Calculated properties

cubic Fr$_2$NaAsBr$_6$ [Fm$\bar{3}$m], (110) slab, film 15.6 angstroms in thickness / PET-MAD-S 1.6+D3(BJ) (machine-learned potential) / surface energy 0.29 J m-2
tetragonal RhPt$_2$Zn [I4/mmm], (100) slab, film 3.8 angstroms in thickness / HSE (remark: doubtful: it includes the strain energy of another functional's geometry) / surface energy 1.98 J m-2
Ba2LuWO6 [Fm-3m], (110) surface, 8.8 Å film / HSE (remark: doubtful: it includes the strain energy of another functional's geometry) / surface energy 1.09 J m-2
orthorhombic ScNbCo$_2$Sb$_2$ [Pmn2$_1$], (100) slab, film 10.5 angstroms in thickness / r²SCAN / surface energy 1.84 J m-2
rhombohedral PdNi$_3$ [R$\bar{3}$m], (11$\bar{2}$0) slab, film 7.7 angstroms in thickness / PET-OMat-S (machine-learned potential) / surface energy 1.92 J m-2
Sc3Pt3CuGe2 [P-62m], (10-10) surface, 5.7 Å film / PET-MAD-S 1.6 (machine-learned potential) / surface energy 1.93 J m-2
NbNiAl2 [P4/mmm], (110) surface, 4.0 Å film / r2SCAN+rVV10 / surface energy 2.08 J m-2
monoclinic CsLiPbSe$_2$ [C2/m], (110) slab, film 8.6 angstroms in thickness / MS1 (remark: doubtful: it includes the strain energy of another functional's geometry) / surface energy 0.20 J m-2
Cu2ZnO3 [Pmmn], (100) surface, 7.8 Å film / r²SCAN / surface energy 0.93 J m-2
orthorhombic Cu$_2$GeSeTe$_2$ [Imm2], (010) slab, film 12.3 angstroms in thickness / HSE (remark: doubtful: it includes the strain energy of another functional's geometry) / surface energy 0.23 J m-2
TaNbNi2Al4 [Cm], (010) surface, 9.4 Å film / GGA-PBEsol / surface energy 2.01 J m-2
tetragonal ordered In$_{0.8}$Ga$_{0.2}$As [I$\bar{4}$], (100) slab, film 14.2 angstroms in thickness / PBEsol+D3 (remark: doubtful: it includes the strain energy of another functional's geometry) / surface energy 0.95 J m-2
CrP2 [C2/m], (100) surface, 7.1 Å film / DFT-LDA (remark: doubtful: it includes the strain energy of another functional's geometry) / surface energy 1.83 J m-2
cubic ZrIrCoZn [F$\bar{4}$3m], (110) slab, film 8.7 angstroms in thickness / HSE (remark: doubtful: it includes the strain energy of another functional's geometry) / surface energy 2.33 J m-2
rhombohedral BaGdO$_2$ [R$\bar{3}$m], (11$\bar{2}$0) slab, film 7.1 angstroms in thickness / SevenNet-l3i5 (machine-learned potential) / surface energy 0.49 J m-2
orthorhombic Y$_3$Ir [Pnma], (010) slab, film 13.8 angstroms in thickness / r2SCAN+SOC (remark: doubtful: it includes the strain energy of another functional's geometry) / surface energy 1.03 J m-2
monoclinic Ag$_2$Cr$_2$SiS$_6$ [C2/m], (010) slab, film 5.1 angstroms in thickness / GGA-PBEsol (remark: not the ground state) / surface energy 0.78 J m-2
tetragonal YRu$_2$Ge$_2$ [I4/mmm], (100) slab, film 6.3 angstroms in thickness / HSE (remark: doubtful: it includes the strain energy of another functional's geometry) / surface energy 2.15 J m-2
trigonal Ta$_2$NbCN$_2$ [P3m1], (11$\bar{2}$0) slab, film 7.4 angstroms in thickness / r²SCAN / surface energy 3.07 J m-2
Pt2NiCu3 [I41/amd], (001) surface, 11.0 Å film / r²SCAN / surface energy 1.91 J m-2
IrSbP [P21/c], (010) surface, 12.3 Å film / TM (remark: doubtful: it includes the strain energy of another functional's geometry) / surface energy 1.59 J m-2
monoclinic SrW$_2$O$_6$ [C2/m], (010) slab, film 17.6 angstroms in thickness / HSE / surface energy 0.89 J m-2
hexagonal Zr$_3$Co$_2$PdAl$_3$ [P$\bar{6}$2m], (10$\bar{1}$0) slab, film 18.0 angstroms in thickness / r²SCAN / surface energy 2.29 J m-2
rhombohedral MoPd$_4$ [R$\bar{3}$m], (10$\bar{1}$1) slab, film 7.1 angstroms in thickness / HSE (remark: doubtful: it includes the strain energy of another functional's geometry) / surface energy 1.83 J m-2